TlBa2O3Br (P4/nmm) by DFT (r2SCAN) -> formation energy per atom -2.12 eV atom⁻¹
Rb2AgAsS4 (P-1) by G0W0 from HSE06 -> smallest direct quasiparticle gap from G0W0 on top of HSE06 3.61 eV, minimum direct gap minus fundamental gap (G0W0 on HSE06) 0.06 eV
KAu3S2 (P-3m1) by hybrid DFT (HSE06) -> calculated direct gap Eg^dir 2.76 eV
YScFe4 (F-43m) by DFT (r2SCAN) -> cell volume per atom 15.6 Å3/atom
CaZnH4 (I-42m) by AFQMC on cohesion (with the RPA's size correction) -> auxiliary-field QMC cohesive energy E_coh 2.41 eV atom⁻¹, fraction of the cohesive energy due to electron correlation 28 %
Mn4Ni4SnAs3 (Pm) by DFT (r2SCAN) -> cell volume per atom 14.4 Å3/atom
KNa2BiCl6 (R3) by HSEsol -> net magnetization 0.00 μ_B/atom
OsBr4 (Cmmm) by DFT (r2SCAN) -> volumetric mass density 5.70 g/cm³, crystal binding energy relative to isolated atoms 2.94 eV atom⁻¹
RbMn2Be2P3 (P4mm) by r²SCAN+rVV10 -> cell volume per atom 18.1 Å3/atom
RbY2SbS5 (P21/m) by r²SCAN+rVV10 -> net magnetization 0.00 μ_B/atom
NaCr2S4 (C2/m) by DFT-PBE -> largest site-resolved magnetic moment 2.20 Bohr magnetons, volume magnetization μ0M 0.00 T, Fermi-level spin polarization magnitude 0.0 %, magnetic energy difference ΔE = E_other − EFM (lowest-energy other order) -24 meV per magnetic atom
YNiMn2O6 (Immm) by DFT (r2SCAN) -> formation energy per atom -2.32 eV atom⁻¹